DFT results

According to CHGNet 0.3.0 (machine-learned potential), BaSrTi2O6 (space group Fm-3m) (+2.4% biaxial strain in the (110) plane) has a mean atomic volume of 13.1 Å³/atom.
At the DFT (PBE) level, a sheet of WMo2S6 (+2.4% biaxial strain in its plane) shows an ionization energy of 5.73 eV.
At the DFT (PBEsol) level, monoclinic ordered Na₀.₅Li₀.₅PSe₂ (space group Cm, monoclinic) (remark: doubtful: the gap is so narrow that the bands may be inverted) shows a conduction-band effective mass of 0.07 m0.
According to PBE+D3(BJ), hexagonal ordered W₀.₇₅Mo₀.₂₅S₂ (space group P-6m2, hexagonal) has a ΔE_f of -0.96 eV per atom.